Calculated properties

We ran DFT (LDA) on orthorhombic GeS (Amm2) and found that its density of states within about 0.2 eV of the Fermi level is 0.074 states/eV per atom.

When orthorhombic CrMnAs2 (Pmn21) (+1% (100) biaxial strain, out-of-plane dimension fixed) is calculated with HSEsol (remark: doubtful: it relaxed to a cell whose proportions differ from the given one's by over 8%), the density of states within about 0.2 eV of the Fermi level is 0.243 states/eV per atom, the spin polarisation near the Fermi level is 83.17 %, the largest spin moment on one atom is 4.113 μB, the energy relative to the unstrained cell is 2.259 meV/atom and the mean in-plane stress, positive in tension is 2.058 GPa.

When orthorhombic SnGe (Amm2) (under uniaxial strain of -1% in the [100] direction) is calculated with PBEsol+SOC, the density of states within about 0.2 eV of the Fermi level is 0.397 states/eV per atom.

We ran WC on cubic Pd3Sn (Fm-3m) (at the lattice parameters of Cu3Sn) and found that its density of states within about 0.2 eV of the Fermi level is 0.368 states/eV per atom and its mean Fermi velocity is 9.213 10⁵ m/s.

When CoPt3 (L1_2 ordered, Pm-3m) is measured, the ordered moment is 1.64 μB (for Co, bulk, chemically ordered, polarized neutron scattering). We ran DFT-HSE06 on tetragonal CoPt3 (P4/nmm) (remark: doubtful: it relaxed to a cell whose proportions differ from the given one's by over 8%) and found that its density of states within about 0.2 eV of the Fermi level is 0.664 states/eV per atom, its spin polarisation near the Fermi level is -64.90 % and its largest spin moment on one atom is 2.265 μB.

When hexagonal Mg3Ni2PdGa3 (P-6) (under uniaxial strain of -1% in the [11-20] direction) is calculated with DFT-r2SCAN, the density of states within about 0.2 eV of the Fermi level is 0.424 states/eV per atom and the uniaxial stress, positive in tension is -1.092 GPa.

When tetragonal HfPd6Sn (P4/mmm) (at the lattice parameters of HfRh6Sn) is calculated with DFT-HSE06, the density of states within about 0.2 eV of the Fermi level is 0.151 states/eV per atom.

When tetragonal TiFe3Tl2 (P4/mmm) is calculated with DFT-HSE06 (remark: doubtful), the density of states within about 0.2 eV of the Fermi level is 0.268 states/eV per atom, the spin polarisation near the Fermi level is -35.76 % and the largest spin moment on one atom is 3.186 μB.

We ran DFT-PBEsol on monoclinic Mn2V2Se3S3 (Pm) and found that its density of states within about 0.2 eV of the Fermi level is 0.684 states/eV per atom, its spin polarisation near the Fermi level is -16.81 % and its largest spin moment on one atom is 2.740 μB.

We ran DFT-r2SCAN on rock salt NbC (Fm-3m) ((110) plane strained biaxially by -0.8%) and found that its density of states within about 0.2 eV of the Fermi level is 0.348 states/eV per atom, its mean Fermi velocity is 8.474 10⁵ m/s, its energy relative to the unstrained cell is 2.860 meV/atom and its mean in-plane stress, positive in tension is -5.294 GPa.

When orthorhombic Ca2Pt2Hg (Immm) is calculated with vdW-DF3-opt2, the density of states within about 0.2 eV of the Fermi level is 0.423 states/eV per atom.

We ran HISS on tetragonal Nb5Te2 (I4/mmm) and found that its density of states within about 0.2 eV of the Fermi level is 0.565 states/eV per atom.

When trigonal Zr3SSe2Te3 (P3m1) (at the lattice parameters of Pt3SSe2Te3) is calculated with rev-vdW-DF2, the density of states within about 0.2 eV of the Fermi level is 0.298 states/eV per atom.

When monoclinic CoCuInSb (P2/m) is calculated with DFT-r2SCAN, the density of states within about 0.2 eV of the Fermi level is 0.483 states/eV per atom.

We ran WC on tetragonal SrZn2InGe (I4mm) and found that its density of states within about 0.2 eV of the Fermi level is 0.223 states/eV per atom.

When tetragonal Ta4TiNbFe2 (P4/mmm) is calculated with DFT-HSE06, the density of states within about 0.2 eV of the Fermi level is 0.628 states/eV per atom, the spin polarisation near the Fermi level is 9.27 % and the largest spin moment on one atom is 2.084 μB.

When Ga3AlNAs3 (P3m1) is calculated with DFT-PBEsol, the density of states within about 0.2 eV of the Fermi level is 0.080 states/eV per atom, the shear modulus (Hill average) is 32.65 GPa, the Young's modulus (Hill average) is 86.07 GPa, the elastic constant C11 is 114.6 GPa, the elastic constant C12 is 67.79 GPa and the elastic constant C13 is 43.81 GPa.

When hexagonal TiCrIr6 (P-6m2) is calculated with OFR2, the density of states within about 0.2 eV of the Fermi level is 0.526 states/eV per atom.

When tetragonal Zr3ZnIn2 (P4/mmm) is calculated with DFT (LDA), the density of states within about 0.2 eV of the Fermi level is 0.699 states/eV per atom.

When Mn2Fe3Pt2Ni3 (P4/mmm) is calculated with DFT-r2SCAN (remark: doubtful), the density of states within about 0.2 eV of the Fermi level is 0.620 states/eV per atom, the spin polarisation near the Fermi level is 6.06 %, the shear modulus (Hill average) is 74.95 GPa, the Young's modulus (Hill average) is 196.7 GPa, the elastic constant C11 is 284.4 GPa and the elastic constant C12 is 76.01 GPa.

When CsCl-type MgY is calculated with TPSS, the density of states within about 0.2 eV of the Fermi level is 1.270 states/eV per atom and the mean Fermi velocity is 2.929 10⁵ m/s.

When TiRu5Al4 (P4/mmm) (at 10 GPa) is calculated with MS-PBEl, the density of states within about 0.2 eV of the Fermi level is 0.697 states/eV per atom.

We ran DFT-r2SCAN on tetragonal CaTiIrAl (P4/nmm) (remark: doubtful: the average over energy may be far from the value at the Fermi level itself, and can even change the other way) and found that its density of states within about 0.2 eV of the Fermi level is 0.198 states/eV per atom.

When orthorhombic Fe2CoNiB4 (Amm2) ((010) plane strained biaxially by -1%) is calculated with DFT-PBEsol, the density of states within about 0.2 eV of the Fermi level is 0.367 states/eV per atom, the spin polarisation near the Fermi level is -13.17 %, the largest spin moment on one atom is 0.750 μB, the energy relative to the unstrained cell is 2.376 meV/atom and the mean in-plane stress, positive in tension is -5.064 GPa.